Computed values

r²SCAN predicts that a neutral N vacancy (site 1 of 3) in Ga2AlN3 [P-4m2] (48-atom cell) has a theoretical HOMO-LUMO energy gap ΔEHL of 0.000 eV.
DFT-LDA predicts that a (001)-oriented surface of WNb2 [I4/mmm] (14.6 Å thick film) has a work function of 3.4 eV.
MACE-MPA-0 (machine-learned potential) gives LaPtBi [P63mc] (remark: without LO-TO splitting) a maximum zone-center phonon frequency (no LO-TO splitting) of 128 1/cm.
DFT-LDA gives an antimony dopant on a sulfur site (SbS) in In4HgP4S [R3m] (1-in-4 replacement) (remark: doubtful: it includes the strain energy of another functional's geometry) a substitution energy E_sub of 1.8 eV.